Simulation summary

BaInAlTe₄ in No. 125 was studied in DD-r²SCANH with spin-orbit coupling, where its calculated energy band gap equals 1.76 eV.